Calculated properties

| compound | space group | functional | ΔEf [eV per atom] |
|---|---|---|---|
| orthorhombic Mg11Au4In9 | Cmmm, orthorhombic | r2SCAN | -0.3 |